DFT results

We ran PBEsol, on the structure from HSE06+D3 on Au1 Cl2 Li1 in #166 and found that its electronic permittivity in PBEsol is 4.33.